Simulation summary

r2SCAN meta-GGA gives SrCaInGa [No. 216] a number of 5s electrons per indium atom in filled states of 1.6, an E_F-referenced center of mass of the occupied In 5s partial DOS of -5.26 eV, a number of 5p electrons per indium atom in filled states of 2.7, an E_F-referenced center of mass of the occupied In 5p partial DOS of -1.32 eV, a number of 4s electrons per gallium atom in filled states of 1.7 and an E_F-referenced center of mass of the occupied Ga 4s partial DOS of -5.71 eV.
r²SCAN+rVV10 gives Rb5PaSe5 [No. 12] an average QTAIM charge of Rb of 0.78 e, an average QTAIM charge of Pa of 2.21 e and an average QTAIM charge of Se of -1.22 e.
r²SCAN with spin–orbit coupling predicts that Nb3FeN [No. 63] has a m_L(Fe) with spins along the a direction of 0.054 Bohr magnetons and an orbital moment μ_L of Fe for b-axis magnetisation of 0.054 Bohr magnetons.
r²SCAN+rVV10 shifted to the HSE06 gap gives C10H12N2O4Zn [P2/c] an E_onset (direct absorption, α = 1/μm) of 4.69 eV, a computed E_onset − E_g of 0.04 eV, an E_onset (direct absorption, α = 10/μm) of 4.75 eV, an α_direct at λ = 589 nm of 0.00 per μm and an ideal PCE at 0.5 μm absorber thickness (direct transitions only) of 0.0 %.